DFT results

At the DFT-HSE06 level, the (11-20) surface of MnFeNi2 (space group R3m) (6.1 Å film) (remark: doubtful: the result may owe much to the strain of another method's geometry) shows a mean density of states in a window of roughly ±0.2 eV centred on E_F of 0.153 states/eV per atom, a spin polarization ratio near the Fermi energy of 15.11 % and a maximum atom-resolved spin moment of 4.064 Bohr magnetons.

At the rVV10 level, a freestanding sheet of Ti₂ZrMoSe₈ (space group C2/m, No. 12) (2 layers thick) shows a mean density of states in a window of roughly ±0.2 eV centred on E_F of 0.431 states/eV per atom, a spin polarization ratio near the Fermi energy of 21.56 % and a maximum atom-resolved spin moment of 1.169 Bohr magnetons.

According to vdW-DF2, TiCoAl(101̄0) surface (space group P6₃/mmc, No. 194) (film 3.6 angstroms in thickness) has a mean density of states in a window of roughly ±0.2 eV centred on E_F of 1.084 states/eV per atom.

At the optB88-vdW level, Mg₂YAs₂(0001) surface (space group P3̄m1, No. 164) (film 13.7 angstroms in thickness) shows a mean density of states in a window of roughly ±0.2 eV centred on E_F of 0.448 states/eV per atom.

According to DFT-HSE06, BaSbAs(0 1 0) surface (space group P2₁/m, No. 11) (film 8.5 angstroms in thickness) (remark: doubtful) has a mean density of states in a window of roughly ±0.2 eV centred on E_F of 0.313 states/eV per atom.

At the DFT-r2SCAN level, LaPdAuIn(112̄0) surface (space group R3m, No. 160) (film 9.4 angstroms in thickness) shows a mean density of states in a window of roughly ±0.2 eV centred on E_F of 0.579 states/eV per atom.

At the DFT-PBEsol level, ZrSnTe₄(1 1 0) surface (space group Imma, No. 74) (film 14.0 angstroms in thickness) shows a mean density of states in a window of roughly ±0.2 eV centred on E_F of 0.308 states/eV per atom.

At the DFT-HSE06 level, Ba₂CaTaO₆(0 1 0) surface (space group C2/m, No. 12) (film 11.9 angstroms in thickness) shows a mean density of states in a window of roughly ±0.2 eV centred on E_F of 0.616 states/eV per atom.

At the DFT-PBEsol level, YIrGe(0 1 0) surface (space group Pnma, No. 62) (film 4.3 angstroms in thickness) shows a mean density of states in a window of roughly ±0.2 eV centred on E_F of 0.826 states/eV per atom.

At the DFT-HSE06 level, the (10-10) surface of NiAs-type AlP (space group P63/mmc) (12.4 Å film) shows a mean density of states in a window of roughly ±0.2 eV centred on E_F of 0.079 states/eV per atom.

According to DFT-r2SCAN, tantalum arsenide(112̄0) surface (space group P6₃/mmc, No. 194) (film 10.0 angstroms in thickness) has a mean density of states in a window of roughly ±0.2 eV centred on E_F of 0.378 states/eV per atom.

According to DFT-PBEsol, Sr₄Mg₃Al(1 1 0) surface (space group P4/mmm, No. 123) (film 14.3 angstroms in thickness) has a mean density of states in a window of roughly ±0.2 eV centred on E_F of 0.901 states/eV per atom.

At the DFT-PBEsol level, Nb₈V₂Mo(0 0 1) surface (space group C2/m, No. 12) (film 10.6 angstroms in thickness) shows a mean density of states in a window of roughly ±0.2 eV centred on E_F of 1.331 states/eV per atom.

At the DFT-r2SCAN level, a thin (100)-oriented layer of Ni₃Ge (thickness ≈ 9 Å, Pd substituted for the outermost Ni) shows a mean density of states in a window of roughly ±0.2 eV centred on E_F of 0.568 states/eV per atom.

According to DFT-HSE06, MgHfAs₂ (space group R3m, No. 160) has a mean density of states in a window of roughly ±0.2 eV centred on E_F of 0.162 states/eV per atom and a Fermi velocity averaged over the Fermi surface of 6.127 10⁵ m/s.

According to r2SCAN+rVV10, VRh (space group P4/mmm, No. 123) has a mean density of states in a window of roughly ±0.2 eV centred on E_F of 1.027 states/eV per atom and a Fermi velocity averaged over the Fermi surface of 4.609 10⁵ m/s.